Computed values

Crystal & Symmetry & Method & Formation energy from the elements [eV per atom] \\
\hline
Ru₂Ir₃Zn & P4/mmm & r2SCAN meta-GGA & -0.09 \\